Calculated properties

* the reaction Ru(dmbd)* → Ru(CH3C(CH)C(CH2)CH3)* + H* on Ru(10-15), dmbd: 2,3-dimethylbutadiene: harmonic transition-state theory on r²SCAN+rVV10//rev-vdW-DF2 (remark: the same calculation in rev-vdW-DF2 missed its lab check on barriers) log10(kf/s⁻¹) at 200 °C 7.2, log10(kf/s⁻¹) at 300 °C 8.3, log10(kf/s⁻¹) at 400 °C 9.1, log10 of the backward rate constant in site⁻¹ s⁻¹ at 300 °C and unit coverages 6.1
* elementary step N2H4* → NH2NH* + H* over Mo(110) in the presence of 1.1 adsorbed PhEt molecules per nm², 1.75 nm² cell, PhEt: ethylbenzene: harmonic transition-state theory on r²SCAN+rVV10//rev-vdW-DF2 (remark: the same calculation in rev-vdW-DF2 missed its lab check on clean surfaces' barriers) log10(kf/s⁻¹) at 200 °C 9.1, log10(kf/s⁻¹) at 300 °C 9.7, log10(kf/s⁻¹) at 400 °C 10.2, log10 of the backward rate constant in site⁻¹ s⁻¹ at 300 °C and unit coverages -3.3